According to r²SCAN ΔSCF, an O atom (neighbours Zn at 1.97 Å (which has 4 O), In at 2.10 Å (5 O), In at 2.15 Å (5 O), In at 2.55 Å (6 O); 3.25 Å from the defect) at interstitial H (charge -1; as H on metal; nearest metals Ga at 1.6 Å, In at 2.7 Å, Zn at 2.8 Å, In at 3.1 Å and Ga at 3.5 Å) in amorphous In-Ga-Zn oxide (In:Ga:Zn = 2:2:1) (remark: not checked against measurements; a learned potential made the glass; usually not the lowest form at this charge; includes a lasting rearrangement of the glass; without the cell's charged background, about 0.2 eV higher per unit of positive charge) has an EB(O 1s) − ⟨EB(O 1s, defect-free film)⟩ of 0.58 eV.

At the DFT (r2SCAN) level, IrIn₃ [P4₂/mnm] (r²SCAN geometry) shows a specific Sharvin conductance, (001) plane of 0.169 ×10¹⁵ S/m², a specific Sharvin conductance, (100) plane of 0.143 ×10¹⁵ S/m², a specific Sharvin conductance, (110) plane of 0.139 ×10¹⁵ S/m², a specific Sharvin conductance, (101) plane of 0.150 ×10¹⁵ S/m² and a specific Sharvin conductance, (111) plane of 0.149 ×10¹⁵ S/m².